Computed values

oxygen interstitial close to the amorphous Al₂O₃/amorphous SiO₂ interface, 4.7 Å deep in amorphous Al₂O₃ measured from interface 1, +1 state with 2 Al and 1 O neighbours, -2 state with 3 Al neighbours, EF = E_VBM of a-Al₂O₃, relative to free O₂ molecules
functional: HSE06
remark: one site in one model; includes a wider rearrangement of the stack; the defect moves or rebonds away from this site; not converged with the cell's size; its depth differs with its charge; not checked against measurements
defect formation energy E_f for q = -2: 4.28 eV

In-on-Hf substitutional defect near the amorphous HfO₂/amorphous In₂O₃ heterointerface, 1.3 Å inside a-HfO₂ from interface #1, 6 oxygen neighbours, Fermi level at the amorphous In₂O₃ VBM, relative to bulk tetragonal In and hcp Hf
functional: HISS
remark: one site in one model; not converged with the cell's size; a hybrid's energy for a metal is a doubtful reference; not checked against measurements
defect formation energy E_f for q = +1: 5.29 eV
defect formation energy E_f for q = 0: 7.94 eV
defect formation energy E_f for q = -1: 9.49 eV

near-interface H interstitial in SiO₂/Ge(001), 7.2 Å deep on the Ge side of interface 2, 2 Ge bonds for q = +1, 1 Ge bonds for q = -1, EF = E_VBM(Ge), μ from H₂ molecules
functional: HISS
remark: one site in one model; not checked against measurements
defect formation energy E_f for q = +1: 1.10 eV
defect formation energy E_f for q = 0: 1.74 eV
defect formation energy E_f for q = -1: 2.28 eV

Ge vacancy near the interface of pseudomorphic Si on Si0.75Ge0.25(001), 2.1 Å into the Si0.75Ge0.25 from interface 1, at a site bonded to 4 Si, Fermi level at the VBM of Si0.75Ge0.25, against Ge
functional: r2SCAN
remark: one site in one model; a nearby site is lower; a lower state of another sort isn't counted; not checked against measurements
defect formation energy E_f for q = 0: 4.05 eV
defect formation energy E_f for q = -1: 4.34 eV

interstitial H near the orthorhombic Hf₀.₅Zr₀.₅O₂(100)/amorphous SiO₂ interface, 2.3 Å into the orthorhombic Hf0.5Zr0.5O2 from interface 1, bonded to 1 O at charge +1, bonded to 1 Si at charge -1, Fermi level at the VBM of orthorhombic Hf0.5Zr0.5O2, against H2 molecules
functional: HISS
remark: one site in one model; its depth differs with its charge; not checked against measurements
defect formation energy E_f for q = +1: -3.31 eV
defect formation energy E_f for q = -1: 4.97 eV

NH2NH adsorbed on Ir(211) precovered with 1.8 CH2CHCH2 per nm², 1.09 nm² cell
functional: optB88-vdW//rev-vdW-DF2
remark: the same calculation in rev-vdW-DF2 missed its lab check on clean surfaces
formation energy ΔEf with respect to gaseous NH₃ and H₂: 0.36 eV
change in adsorption energy relative to the clean surface (positive = weaker binding): 0.26 eV

CF₂C(O)O on Rh(100)
functional: rev-vdW-DF2
remark: this method missed its lab check
formation energy referenced to gas-phase H₂O, CH₄, HF and H₂: 3.55 eV

HfCp2(NH)Cl adsorbed on Hf/N-terminated HfN(100)
functional: RPBE//rev-vdW-DF2
remark: the same calculation in rev-vdW-DF2 missed its lab check
energy of formation from Hf(s), CH₄(g), HCl(g), NH₃(g) and H₂(g): 9.04 eV